Simulation summary

Task: estimate the HSE06-D3(BJ)//r2SCAN+rVV10 with a CCSD(T) cluster correction result for the etch step (*N)2(*NH)Si(OCH3) + HF(g) → (*N)2(*NH)SiF + CH3OH(g) (HF replacing OCH3) on β-Si₃N₄(0001) with NH₂ and NH coverages of 6.0 and 6.0 nm⁻² (supercell cross-section 1.50 nm²) (remark: r2SCAN+rVV10 missed its lab check on barriers).
Answer: energy barrier from the adsorbed reactants to the transition state 2.10 eV, TS energy relative to isolated reactants 1.49 eV and reverse barrier from the adsorbed products 2.31 eV

Q: What does r2SCAN+rVV10 give for the reaction Si-O + HCl → Si-Cl + H-O of one molecule with one Si-O bond in organosilicate glass (SiCOH) with 25% of its bridges as Si-CH₂-Si (Si₃₂C₁₆O₄₈H₃₂ model) (at one typical 1.62 Å bond of the attacked SiO4 unit, leaving O shared by 2 Si with a bond angle of 144°, product-state values) (remark: the glass is a bond-switching model; the attacked bond doesn't fully break)?
A: The partial charge of the attacked silicon from Bader analysis is 3.21 e, the partial charge (Bader) on the leaving O is -1.51 e, the QTAIM charge of the molecule's Cl atom is -0.76 e and the Bader effective charge of the H atom that undergoes transfer is 0.68 e.

Task: estimate the rev-vdW-DF2 on r2SCAN+rVV10 geometries result for one He atom in a-SiN:H ([H] = 20 at.%, cell composition Si₄₄N₆₂H₂₆) (in a ring of 8 Si and 8 N atoms at the bottleneck of a single cell, with a closest contact of 1.99 Å (He–H), centered 1.79 Å from the nearest atom in the unperturbed amorphous structure) (remark: not checked against measurements; the glass is a bond-switching model).
Answer: Ea for permeation (highest transition state on the easiest route through the glass vs. the free gas) 0.72 eV and activation energy for diffusion, from the most stable site to the top of the easiest path through the glass 0.64 eV

Q: What does PBE0-D3(BJ)//ωB97X-D3(BJ) give for the gas-phase ion-pair formation e⁻ + Zn(NHMe)2 → Zn(NHMe)⁻ + NHMe⁺ (rearranged) + e⁻ (remark: not checked against measurements)?
A: The thermodynamic threshold energy at 0 K is 8.01 eV.

Q: What does r2SCAN + Boltzmann transport with a constant mean free path give for L10 GaTi (r2SCAN-relaxed structure) (remark: this method missed its lab check)?
A: The ordinary low-field Hall coefficient RH for B ∥ a at 295 K (negative for electrons) is -0.339 ×10⁻¹⁰ m³/C, the low-field ordinary Hall coeff. (295 K, B ∥ c, n-type negative) is -0.325 ×10⁻¹⁰ m³/C and the ordinary Hall coefficient R0 in the weak-field limit at 295 K, averaged over directions (negative for electron-like carriers) is -0.334 ×10⁻¹⁰ m³/C.

Task: estimate the HSE06 on r2SCAN geometries result for a Zn atom (bonded to 4 O; 3.62 Å from the defect) at an O vacancy holding one H (charge +1; as H on metal; the missing O was bonded to 1 Ga and 3 Zn; nearest metals Ga at 1.7 Å, Zn at 2.1 Å, Zn at 2.1 Å, Zn at 2.3 Å and Ga at 3.0 Å) in a-InGaZnO (In:Ga:Zn = 1:3:2) (remark: such values missed their lab check; a learned potential made the glass).
Answer: ⁶⁷Zn quadrupole coupling constant (C_Q) -20.2 MHz

Task: estimate the r2SCAN on r2SCAN+rVV10 geometries result for an O atom (bonded to H and S) of intact adsorbed MeSO3H on uncovered (111) face of copper (θ = 1.14 nm⁻²).
Answer: net Bader charge of the oxygen atom in the ground state -1.31 e, final-state partial charge on O from Bader analysis, including the charge of the core hole -0.85 e and increase in the adsorbate's Bader electron population with the core hole (an overestimate of the charge transfer) 0.49

Task: estimate the ωB97M-V//ωB97X-D3(BJ) result for Cl⁻ formation from gas-phase MgFCl⁻ by neutral loss of MgF (remark: not checked against measurements).
Answer: dissociation energy at 0 K 2.00 eV

Q: What does RPBE on rescaled rev-vdW-DF2 geometries give for one W-for-Al substitution 4.0 Å deep in Al₃Ti(110) with Al termination (remark: the same calculation in rev-vdW-DF2 missed its lab check on pure metals)?
A: The E_sub (W replacing Al, solid W and Al as references) is 1.08 eV.

Q: What does PBE0-D3(BJ)//ωB97X-D3(BJ) give for the gas-phase dissociation Zr(OMe)4(OH2) → Zr(OMe)3(OH2) + OCH3 (remark: not checked against measurements)?
A: The bond dissociation energy (BDE) at 0 K is 4.64 eV.

Task: estimate the rev-vdW-DF2 result for the surface reaction Ta(NH₃)I₃(a) → Ta(NH₂)I₃(a) + H(a) on the N termination of ε-TaN(101̄1) (remark: this method puts whole depositions too far uphill).
Answer: reaction energy at infinite separation of the adsorbed species -1.21 eV

Q: What does r2SCAN+rVV10 give for an isolated slab with 6 metal-atom layers built from bulk antipolar Pbca HfO₂ in the (100) orientation (bare slab, lateral cell dimensions optimized, areas based on the original cut, indices in the 10.0 × 5.2 × 5.0 Å basis) (remark: not checked against measurements)?
A: The cation Bader charge averaged over cation layer 1 on both sides (layer 1 = outermost) is 2.57 e, the cation Bader charge averaged over cation layer 2 on both sides (layer 1 = outermost) is 2.65 e and the cation Bader charge averaged over cation layer 3 on both sides (layer 1 = outermost) is 2.66 e.

Task: estimate the PBEsol result for interstitial O in Ru2Si (Pnma) (remark: not checked against measurements).
Answer: defect formation energy relative to the lowest-energy O site at the Ru-rich limit where a native defect becomes spontaneous 0.00 eV, defect formation energy relative to the lowest-energy O site at the Si-rich limit where a native defect becomes spontaneous 0.09 eV and defect formation energy relative to the lowest-energy O site, with chemical potentials halfway between their extremes 0.00 eV

Task: estimate the transition-state theory on optB88-vdW//r2SCAN+rVV10 result for (dimethylamino)trimethylsilane adsorbed on H-covered Co(0001) (1 ML, fcc sites) (simulation cell cross-section 0.84 nm²) (remark: not checked against measurements; another reaction may be faster).
Answer: activation energy for molecular desorption from the Arrhenius equation at 250 °C 0.67 eV, base-10 logarithm of the rate constant for desorption of the intact molecule in s⁻¹ at 150 °C 8.8, base-10 logarithm of the rate constant for desorption of the intact molecule in s⁻¹ at 250 °C 10.3, base-10 logarithm of the rate constant for desorption of the intact molecule in s⁻¹ at 350 °C 11.3 and base-10 logarithm of the rate constant for desorption of the intact molecule in s⁻¹ at 450 °C 12.0

Task: estimate the transition-state theory on HSE06-D3(BJ)//r2SCAN+rVV10 result for the reaction SiH2* → SiH* + H* (decomposition of an adsorbed fragment; the group's H moves to a surface Si atom that is two bonds from its site) bridging the two atoms of one dimer (Si and Si) on otherwise bare Si(001)-(2×1) strained −3.0% in plane (periodic surface cell, 2.22 nm²) (remark: r2SCAN+rVV10 missed its lab check on barriers; the path was followed in a higher electronic state).
Answer: decadic logarithm of the kinetic constant for passing over the barrier, k in s⁻¹, at 400 °C 4.6, decadic logarithm of the kinetic constant for passing over the barrier, k in s⁻¹, at 600 °C 6.5, decadic logarithm of the kinetic constant for passing over the barrier, k in s⁻¹, at 800 °C 7.7 and decadic logarithm of the kinetic constant for passing over the barrier, k in s⁻¹, at 1000 °C 8.6

Q: What does RPBE on r2SCAN geometries give for Cu on Ni's site at the antiphase boundary on (110) in NiAl (Pm-3m) (with a shift of 1/2[1-11], after sliding sideways from the ideal structure) (remark: not checked against measurements)?
A: The ΔE_seg (site adjacent to the fault plane, nearest position, negative = segregation favored) is -0.121 eV.